compound & symmetry & case & method & result \\
\hline
Cu1 Rh2 Sn1 & Fm$\bar{3}$m & lattice fixed to that of Rh$_2$CuGe & HSEsol+SOC & N(E) within ~0.2 eV of E$_F$ 0.252 states/eV per atom; Fermi-surface average of v$_F$ 7.732 10⁵ m/s \\
Al2 Ba2 O6 Sr1 & C2/m & - & HSE06 & computed band gap 4.24 eV \\
CdZnSi2As4 & I-4 & +2% biaxial strain in the (100) plane, other dimensions held & r²SCAN & E$_{strained}$ − E$_{unstrained}$ 8.815 meV/atom; mean in-plane normal stress in the tension-positive convention 2.973 GPa \\
ordered In$_{0.5}$Al$_{0.5}$P$_{0.5}$As$_{0.5}$ & Pmm2 & - & PET-OMAD-S (machine-learned potential) & compression modulus 67 GPa \\